Calculated properties

formula	system	theory	remark	result
pristine Al(111)	Ga atom (in C2H6Ga; bonded to 2 C, and to 3 Al of the surface) of the adsorbed product of the step GaMe3 → GaMe2* + Me*, coverage 0.91 per nm²	PBEsol ΔSCF on r2SCAN+rVV10 geometries	its lab check passed, but had no case like this; its calibration, in a metal, may not carry over; the product may have lower forms	core-level Ga 2p3/2 binding energy (from the Fermi level, calibrated to one measured line) 1116.24 eV
GaN(10-10), with one NH2 on each top Ga and one H on each top N	Ga atom (in CH5GaN; bonded to N and C, and to 2 N of the surface) of the adsorbed product of the step N-GaMe2* + NH3 → N-GaMe(NH2)* + CH4 (earlier: GaMe3 binds at N-H and loses Me as CH4), coverage 1.01 per nm²	PBEsol ΔSCF on r2SCAN+rVV10 geometries	its lab check passed, but had no case like this; its calibration, in a metal, may not carry over; the product may have lower forms	core-level Ga 2p3/2 binding energy (from the vacuum level of the adsorbate-free surface, calibrated to one measured line) 1120.93 eV
bare (010)-oriented β-Ga2O3 surface	surface Ga atom (bonded to 4 O; 0.7 Å below the adsorbate-free surface's top heavy atom) beside reacted AsH3 (split into AsH2 (on Ga) and H (on O)), coverage 0.73 per nm²	r2SCAN ΔSCF on r2SCAN+rVV10 geometries	its lab check passed, but had no case like this; the surface is metastable, as it has a lower form; its calibration, in a metal, may not carry over; other products may be lower	core-level Ga 2p3/2 binding energy (from the vacuum level of the adsorbate-free surface, calibrated to one measured line) 1124.05 eV
bare, unpassivated (110) GaAs	surface Ga atom (bonded to 3 As, and to Si of the adsorbate; 0.2 Å below the adsorbate-free surface's top heavy atom) beside the adsorbed product of the step Si2Cl6 → SiCl3* + SiCl3* (SiCl3 = trichlorosilyl), coverage 0.74 per nm²	PBEsol ΔSCF on r2SCAN+rVV10 geometries	its lab check passed, but had no case like this; its calibration, in a metal, may not carry over; the product may have lower forms	core-level Ga 2p3/2 binding energy (from the vacuum level of the adsorbate-free surface, calibrated to one measured line) 1121.70 eV
α-cristobalite SiO2 (101) with silanol number α_OH = 4.9 nm⁻² (single silanols)	Ga atom (in C2H4Ga; bonded to 2 C, and to 2 O of the surface) of the adsorbed product of the step O-GaEt2* → O-Ga(CH2CH2)* + C2H6 (earlier: GaEt3 binds at O-H and loses Et as C2H6), coverage 0.61 per nm²	HSE06 ΔSCF on r2SCAN+rVV10 geometries	its lab check passed, but had no case like this; its calibration, in a metal, may not carry over; the product may have lower forms	core-level Ga 2p3/2 binding energy (from the vacuum level of the adsorbate-free surface, calibrated to one measured line) 1123.21 eV
TaN(100) (cubic, clean, distorted)	Ga atom (bonded to 3 C, and to N of the surface) of intact adsorbed GaEt3, coverage 0.65 per nm²	RPBE ΔSCF on r2SCAN+rVV10 geometries	its lab check passed, but had no case like this; the thin slab distorts; the surface is metastable, as it has a lower form; the slab is probably too thin, so it may be 0.4 eV off; its calibration, in a metal, may not carry over	core-level Ga 2p3/2 binding energy (from the Fermi level, calibrated to one measured line) 1117.02 eV
a-InGaZnO4 (6.9 OH/nm²)	surface Ga atom (bonded to 3 O, and to N of the adsorbate; 1.1 Å below the adsorbate-free surface's top heavy atom) beside the adsorbed product of the step O-Zr(C5H5)(NMe2)2* + H2O → O-Zr(C5H5)(NMe2)(OH)* + HNMe2 (earlier: ZrCp(NMe2)3 binds at O-H and loses NMe2 as HNMe2), coverage 0.86 per nm²	PBEsol ΔSCF on r2SCAN+rVV10 geometries	its lab check passed, but had no case like this; one small patch, and a learned potential made the glass; the surface is metastable, as it has a lower form; its calibration, in a metal, may not carry over; the product may have lower forms	core-level Ga 2p3/2 binding energy (from the vacuum level of the adsorbate-free surface, calibrated to one measured line) 1121.70 eV
bare, unpassivated (10-10) AlN	Ga atom (bonded to 3 C, and to N of the surface) of intact adsorbed GaEt3, coverage 1.08 per nm²	r2SCAN ΔSCF on r2SCAN+rVV10 geometries	its lab check passed, but had no case like this; its calibration, in a metal, may not carry over; at best metastable, as a reacted form is lower	core-level Ga 2p3/2 binding energy (from the vacuum level of the adsorbate-free surface, calibrated to one measured line) 1121.81 eV